DFT results

When the ligand transfer O* + CCl4 → O-CCl3* + Cl*, which hands Cl to a top Mg atom (originally bonded to 5 O) on clean MgO(100) (1.41 nm² surface cell) is calculated with r²SCAN+rVV10 (remark: not checked against measurements), the adsorption energy before reaction (negative if bound) is -0.52 eV.